WGe (P213)
functional: r²SCAN
magnetization M: 0.00 Bohr magnetons per atom

K3Mg2Cl7 (I4/mmm)
functional: r²SCAN+rVV10
magnetization M: 0.00 Bohr magnetons per atom

Li5Be2Mo8Si14N32 (P-3m1)
functional: r²SCAN+rVV10
magnetization M: 0.00 Bohr magnetons per atom

KY2Au4 (I4/mmm)
functional: r²SCAN
magnetization M: 0.00 Bohr magnetons per atom